Calculated properties

a mean-field microkinetic model on RPBE//rev-vdW-DF2 (worse than guessing on published processes) predicts that thermal atomic layer deposition of molybdenum from Mo(N(CH3)2)4 and Al(CH3)3 on the Mo(110) surface (doses: 10 Pa for 2 s then 100 Pa for 10 s, with 5 s purges) (remark: this model missed its lab check; the model has no sink for the precursor's carbon, so any that stays limits growth; saturation is unsure, as dense layers rebuild the surface; no growth of Mo, with solid C favoured; that may be false, as this functional puts deposition too far uphill) has a net GPC (Mo, 100 °C) of 0.00 atoms/nm², a net GPC (Mo, 200 °C) of 0.00 atoms/nm², a net GPC (Mo, 300 °C) of 0.00 atoms/nm² and a net GPC (Mo, 400 °C) of 0.00 atoms/nm².